DFT results

When Ag3(CO3)2 (P-1) is calculated with DFT-HSE06 (remark: the magnetic order is undecided), the largest atomic moment is 0.40 μB, the magnetisation is 0.00 T and the lead of parallel spins over the best other order is 0.0 meV per magnetic atom.

When the AuPb(20-21) surface (P63/mmc) is calculated with the study of adsorption in HSE06 (starting from r2SCAN's structures), the adsorption energy of OH by HSE06 is 0.39 eV, the adsorption energy of O by HSE06 is 1.48 eV and the adsorption energy of O less that of OH by HSE06 is 1.10 eV.

We ran DFT-PBEsol on the LiRhIn2(210) surface (Fm-3m) and found that its work function is 3.96 eV.

When the Zr5TiN6(11-20) surface (P63/mcm) is calculated with the study of adsorption in HSE06+D4 (starting from r2SCAN's structures), the adsorption energy of H by HSE06+D4 is -1.17 eV, the adsorption energy of S by HSE06+D4 is -3.15 eV and the adsorption energy of H less that of S by HSE06+D4 is 1.98 eV.

When Ba16Sc7VMo8O48 (I4/mmm) is calculated with r2SCAN+U, the volume is 13.7 Å³/atom.

We ran DFT-r2SCAN on the (11-22) surface of Lu2CoAl3 (P63/mmc) and found that its work function is 3.81 eV.

We ran DFT-r2SCAN on the Pd7Au5(100) surface (C2/m) and found that its work function is 5.21 eV.

We ran r2SCAN+U on Gd7Ti8O26 (P1) and found that its bulk modulus is 127 GPa.

When Ag2Al5 (R-3m) is calculated with DFT-r2SCAN, the shear modulus is 34 GPa and the Young's modulus is 91 GPa.

When interstitial Zn in Zr15N16 (P-1) is calculated with DFT-r2SCAN, the voltage for one added Zn atom is -0.32 V, the volume that one added Zn atom takes up is 1.4 Å³ and the change of the cell's net moment with one Zn atom added is 0.00 μB.

We ran DD-r2SCANH with spin-orbit coupling on hafnon (HfSiO4) and found that its excess of the least direct gap over the band gap by DD-r2SCANH is 0.40 eV.

We ran RPBE on the TmFe2Al(001) surface (Pmma) and found that its adsorption energy of H by RPBE is -0.53 eV, its adsorption energy of OH by RPBE is -1.73 eV and its adsorption energy of H less that of OH by RPBE is 1.20 eV.

We ran HSEsol on HgCd3O4 (Pm-3m) and found that its density is 9.67 g/cm³ and its energy above competing phases is 67 meV/atom.

When ordered Mg0.5Zn0.5Se (P-4m2) is calculated with DD-r2SCANH with spin-orbit coupling, the calculated band gap is 3.46 eV.

When the (11-1) surface of YCu2O4 (C2/c) is calculated with DFT-r2SCAN (remark: may be polar), the surface energy is 1.58 J/m2.

In experiments on Na2MoO4 (Fd-3m), the formation enthalpy is -368 kcal/mol (298 K). We ran DFT-r2SCAN on Na2MoO4 (Fd-3m) and found that its formation energy is -2.24 eV/atom.